## CsTlHgS2 (space group P2/c)
r2SCAN results
mean distance from Cs to its 8 nearest neighbours: 3.750 Å